protolysis WOF4 + CH3C(O)OH → WO(CH3C(O)O)F3 + HF (gas phase) | collision-limit rate theory on ωB97M-V//ωB97X-D3(BJ) (remark: this method missed its lab check on rates; no saddle was found, and the real rate may be far lower; a second search found a slower path, over a saddle) | log10 of an upper bound on the rate constant in cm³ molecule⁻¹ s⁻¹ (100 °C, high-pressure limit) -10.9 | log10 of an upper bound on the rate constant in cm³ molecule⁻¹ s⁻¹ (200 °C, high-pressure limit) -10.8 | log10 of an upper bound on the rate constant in cm³ molecule⁻¹ s⁻¹ (300 °C, high-pressure limit) -10.8 | log10 of an upper bound on the rate constant in cm³ molecule⁻¹ s⁻¹ (400 °C, high-pressure limit) -10.7
the gas-phase ligand exchange Ti(C2H5)F3 + Zn(C2H5)2 → Ti(C2H5)2F2 + Zn(C2H5)F | collision-limit rate theory on ωB97M-V//ωB97X-D3(BJ) (remark: not checked against measurements; no saddle was found, and the real rate may be far lower) | log10 of an upper bound on the rate constant in cm³ molecule⁻¹ s⁻¹ (100 °C, high-pressure limit) -22.2 | log10 of an upper bound on the rate constant in cm³ molecule⁻¹ s⁻¹ (200 °C, high-pressure limit) -19.5 | log10 of an upper bound on the rate constant in cm³ molecule⁻¹ s⁻¹ (300 °C, high-pressure limit) -17.7 | log10 of an upper bound on the rate constant in cm³ molecule⁻¹ s⁻¹ (400 °C, high-pressure limit) -16.5
gas-phase protolysis Co(tmeda)Cl2 + (CH3)2NNH2 → Co(CH3N(CH3)NH)(tmeda)Cl + HCl, tmeda: tetramethylethylenediamine | collision-limit rate theory on r2SCAN-D4//ωB97X-D3(BJ) (remark: the same calculation in ωB97M-V missed its lab check on rates; no saddle was found, and the real rate may be far lower) | log10 of an upper bound on the rate constant in cm³ molecule⁻¹ s⁻¹ (100 °C, high-pressure limit) -25.6 | log10 of an upper bound on the rate constant in cm³ molecule⁻¹ s⁻¹ (200 °C, high-pressure limit) -22.6 | log10 of an upper bound on the rate constant in cm³ molecule⁻¹ s⁻¹ (300 °C, high-pressure limit) -20.6 | log10 of an upper bound on the rate constant in cm³ molecule⁻¹ s⁻¹ (400 °C, high-pressure limit) -19.2
the gas-phase protolysis InF3 + CH3CH(CH3)OH → In(CH3CH(CH3)O)F2 + HF | collision-limit rate theory on r2SCAN-D4//ωB97X-D3(BJ) (remark: the same calculation in ωB97M-V missed its lab check on rates; no saddle was found, and the real rate may be far lower; the pair may be trapped as a complex) | log10 of an upper bound on the rate constant in cm³ molecule⁻¹ s⁻¹ (100 °C, high-pressure limit) -12.2 | log10 of an upper bound on the rate constant in cm³ molecule⁻¹ s⁻¹ (200 °C, high-pressure limit) -12.0 | log10 of an upper bound on the rate constant in cm³ molecule⁻¹ s⁻¹ (300 °C, high-pressure limit) -11.8 | log10 of an upper bound on the rate constant in cm³ molecule⁻¹ s⁻¹ (400 °C, high-pressure limit) -11.7
gas-phase proton-transfer reaction Ti(CH3O)3I + CH3OH → Ti(CH3O)4 + HI | collision-limit rate theory on ωB97M-V//ωB97X-D3(BJ) (remark: this method missed its lab check on rates; no saddle was found, and the real rate may be far lower; a second search found a slower path, over a saddle) | log10 of an upper bound on the rate constant in cm³ molecule⁻¹ s⁻¹ (100 °C, high-pressure limit) -13.3 | log10 of an upper bound on the rate constant in cm³ molecule⁻¹ s⁻¹ (200 °C, high-pressure limit) -12.7 | log10 of an upper bound on the rate constant in cm³ molecule⁻¹ s⁻¹ (300 °C, high-pressure limit) -12.2 | log10 of an upper bound on the rate constant in cm³ molecule⁻¹ s⁻¹ (400 °C, high-pressure limit) -11.9
gas-phase abstraction reaction between Cu(Me-amd) and OH producing Cu(CH3NC(CH3)NCH2) plus H2O, Me-amd: N,N'-dimethylacetamidinate | collision theory for hard spheres 5 Å across (remark: not checked against measurements; no saddle was found, and the real rate may be far lower; the pair may be trapped as a complex) | log10 of an upper bound on the rate constant in cm³ molecule⁻¹ s⁻¹ (100 °C, high-pressure limit) -9.2 | log10 of an upper bound on the rate constant in cm³ molecule⁻¹ s⁻¹ (200 °C, high-pressure limit) -9.2 | log10 of an upper bound on the rate constant in cm³ molecule⁻¹ s⁻¹ (300 °C, high-pressure limit) -9.2 | log10 of an upper bound on the rate constant in cm³ molecule⁻¹ s⁻¹ (400 °C, high-pressure limit) -9.1
gas-phase ligand exchange between Ti(CH3)3F and Al(CH3)3 to form Ti(CH3)4 and Al(CH3)2F | collision-limit rate theory on PBE0-D3(BJ)//ωB97X-D3(BJ) (remark: not checked against measurements; no saddle was found, and the real rate may be far lower) | log10 of an upper bound on the rate constant in cm³ molecule⁻¹ s⁻¹ (100 °C, high-pressure limit) -14.1 | log10 of an upper bound on the rate constant in cm³ molecule⁻¹ s⁻¹ (200 °C, high-pressure limit) -13.1 | log10 of an upper bound on the rate constant in cm³ molecule⁻¹ s⁻¹ (300 °C, high-pressure limit) -12.4 | log10 of an upper bound on the rate constant in cm³ molecule⁻¹ s⁻¹ (400 °C, high-pressure limit) -11.9
gas-phase protolysis Ni(acac)2 + HN(CH3)2 → Ni(N(CH3)2)(acac) + Hacac, Hacac: acetylacetone (enol), acac: acetylacetonate | collision-limit rate theory on r2SCAN-D4//ωB97X-D3(BJ) (remark: the same calculation in ωB97M-V missed its lab check on rates; no saddle was found, and the real rate may be far lower; a ground state's spin is unsure) | log10 of an upper bound on the rate constant in cm³ molecule⁻¹ s⁻¹ (100 °C, high-pressure limit) -21.9 | log10 of an upper bound on the rate constant in cm³ molecule⁻¹ s⁻¹ (200 °C, high-pressure limit) -19.0 | log10 of an upper bound on the rate constant in cm³ molecule⁻¹ s⁻¹ (300 °C, high-pressure limit) -17.1 | log10 of an upper bound on the rate constant in cm³ molecule⁻¹ s⁻¹ (400 °C, high-pressure limit) -15.8
gas-phase ligand exchange between MoHCl3 and BH3 to form MoH2Cl2 and BH2Cl | collision-limit rate theory on ωB97M-V//ωB97X-D3(BJ) (remark: not checked against measurements; no saddle was found, and the real rate may be far lower) | log10 of an upper bound on the rate constant in cm³ molecule⁻¹ s⁻¹ (100 °C, high-pressure limit) -13.6 | log10 of an upper bound on the rate constant in cm³ molecule⁻¹ s⁻¹ (200 °C, high-pressure limit) -12.4 | log10 of an upper bound on the rate constant in cm³ molecule⁻¹ s⁻¹ (300 °C, high-pressure limit) -11.6 | log10 of an upper bound on the rate constant in cm³ molecule⁻¹ s⁻¹ (400 °C, high-pressure limit) -11.0
gas-phase protolysis TiH2CpCl + H2 → TiH3Cp + HCl | collision-limit rate theory on PW6B95-D3(BJ)//ωB97X-D3(BJ) (remark: the same calculation in ωB97M-V missed its lab check on rates; no saddle was found, and the real rate may be far lower) | log10 of an upper bound on the rate constant in cm³ molecule⁻¹ s⁻¹ (100 °C, high-pressure limit) -36.8 | log10 of an upper bound on the rate constant in cm³ molecule⁻¹ s⁻¹ (200 °C, high-pressure limit) -30.6 | log10 of an upper bound on the rate constant in cm³ molecule⁻¹ s⁻¹ (300 °C, high-pressure limit) -26.6 | log10 of an upper bound on the rate constant in cm³ molecule⁻¹ s⁻¹ (400 °C, high-pressure limit) -23.7
gas-phase proton-transfer reaction Sn(CH3O)Cl + CH3OH → Sn(CH3O)2 + HCl | collision-limit rate theory on PBE0-D3(BJ)//ωB97X-D3(BJ) (remark: the same calculation in ωB97M-V missed its lab check on rates; no saddle was found, and the real rate may be far lower) | log10 of an upper bound on the rate constant in cm³ molecule⁻¹ s⁻¹ (100 °C, high-pressure limit) -20.4 | log10 of an upper bound on the rate constant in cm³ molecule⁻¹ s⁻¹ (200 °C, high-pressure limit) -18.3 | log10 of an upper bound on the rate constant in cm³ molecule⁻¹ s⁻¹ (300 °C, high-pressure limit) -16.9 | log10 of an upper bound on the rate constant in cm³ molecule⁻¹ s⁻¹ (400 °C, high-pressure limit) -15.9
the gas-phase insertion TiCl4 + GeH2 → Ti(GeH2Cl)Cl3 | collision theory for hard spheres 5 Å across (remark: not checked against measurements; no saddle was found, and the real rate may be far lower; may be far slower at low pressure) | log10 of an upper bound on the rate constant in cm³ molecule⁻¹ s⁻¹ (100 °C, high-pressure limit) -9.5 | log10 of an upper bound on the rate constant in cm³ molecule⁻¹ s⁻¹ (200 °C, high-pressure limit) -9.5 | log10 of an upper bound on the rate constant in cm³ molecule⁻¹ s⁻¹ (300 °C, high-pressure limit) -9.4 | log10 of an upper bound on the rate constant in cm³ molecule⁻¹ s⁻¹ (400 °C, high-pressure limit) -9.4
gas-phase ligand exchange between HfH2(CH3O)2 and BH3 to form HfH3(CH3O) and BH2OCH3 | collision-limit rate theory on r2SCAN-D4//ωB97X-D3(BJ) (remark: not checked against measurements; no saddle was found, and the real rate may be far lower; the pair may be trapped as a complex) | log10 of an upper bound on the rate constant in cm³ molecule⁻¹ s⁻¹ (100 °C, high-pressure limit) -16.9 | log10 of an upper bound on the rate constant in cm³ molecule⁻¹ s⁻¹ (200 °C, high-pressure limit) -15.2 | log10 of an upper bound on the rate constant in cm³ molecule⁻¹ s⁻¹ (300 °C, high-pressure limit) -14.2 | log10 of an upper bound on the rate constant in cm³ molecule⁻¹ s⁻¹ (400 °C, high-pressure limit) -13.4